First-principles data

Cs1 F4 In1 [P4/mmm] / DFT-HSE06 / ΔH_f -2.77 eV atom⁻¹
Co3 Ni2 Y1 [P6/mmm] / DFT-PBEsol / ΔH_f -0.18 eV atom⁻¹
NiCuHg4 [P4/mmm] / DFT-r2SCAN / ΔH_f 0.08 eV atom⁻¹
Li1 O6 Os1 Ra2 [Fm-3m] / DFT-r2SCAN / ΔH_f -2.18 eV atom⁻¹
Lu1 O4 Sc1 Sr1 [Cmc2_1] / DFT-r2SCAN / ΔH_f -3.60 eV atom⁻¹
melilite-type Sr2ZnGe2O7 / r²SCANh / ΔH_f -2.41 eV atom⁻¹
LaRu [Pm-3m] / DFT-PBE / ΔH_f -0.02 eV atom⁻¹
Sb2 Se2 Te1 [Pm] / r²SCAN+rVV10 / ΔH_f -0.22 eV atom⁻¹
Co3 Ga1 Nb2 [P6_3/mmc], no spin / DFT-r2SCAN / ΔH_f -0.14 eV atom⁻¹
Al1 Gd1 O6 W1 [P-31c] / DFT-HSE06 / ΔH_f -2.87 eV atom⁻¹
C5 Hf1 W4 [P6_3/mmc] / DFT-r2SCAN / ΔH_f -0.31 eV atom⁻¹
NbFe2P2 [I4/mmm] / DFT-PBEsol / ΔH_f -0.73 eV atom⁻¹